Computed values

Calculations on InSn<sub>5</sub> (F222, #22) (+1% (001) biaxial strain) with LDA yield a mean density of states in a window of roughly ±0.2 eV centred on E<sub>F</sub> of 0.516 states/eV per atom.
With PBE, we obtain for MoNbCN (P4/mmm, #123) a crystal density of 8.332 g/cm^3, an average distance from each atom to its closest neighbor of 2.178 Å, a unit cell dimension a of 3.135 Å, a lattice constant c of 4.356 Å and a mean bond length between the Mo site and its 6 nearest neighbours of 2.204 Å.